DFT results

- amorphous InGaZnO4 of low density (4.75 g/cm³), In atom (neighbours O at 2.02, 2.15, 2.17, 2.22 and 2.45 Å; H at 2.08 Å; nearest metal Ga at 2.97 Å; 2.08 Å from the defect) at interstitial H (charge 0; as H on metal; nearest metals Zn at 1.6 Å, In at 2.1 Å, Zn at 3.2 Å, In at 3.5 Å and Ga at 3.6 Å): HSE06 on r²SCAN geometries (remark: a learned potential made the glass; the structure isn't a minimum in HSE06; this method's Ga and In couplings were 30 to 70% too small in two measured radicals; the isotropic part lacks core polarization; this form is never the stable one in HSE06) ¹¹⁵In isotropic hyperfine coupling constant -300 MHz, weakest principal hyperfine coupling to the indium-115 nucleus -274 MHz, principal value of A(¹¹⁵In) with the second-largest magnitude -309 MHz, ¹¹⁵In hyperfine interaction along the principal axis of strongest coupling -318 MHz
- amorphous In-Ga-Zn oxide (In:Ga:Zn = 1:1:2), In atom (neighbours O at 2.11, 2.14, 2.21, 2.24, 2.31 and 2.40 Å; nearest metal Zn at 2.90 Å; 3.91 Å from the defect) at an O vacancy (charge +1; the missing O was bonded to 2 In and 2 Zn; nearest metals Zn at 2.0 Å, In at 2.1 Å, In at 2.3 Å, Zn at 2.4 Å and In at 3.2 Å): LAK on r²SCAN geometries (remark: not checked against measurements; a learned potential made the glass; the isotropic part lacks core polarization; this form is never the stable one in HSE06) ¹¹⁵In isotropic hyperfine coupling constant 86.0 MHz, weakest principal hyperfine coupling to the indium-115 nucleus 84.0 MHz, principal value of A(¹¹⁵In) with the second-largest magnitude 85.0 MHz, ¹¹⁵In hyperfine interaction along the principal axis of strongest coupling 88.0 MHz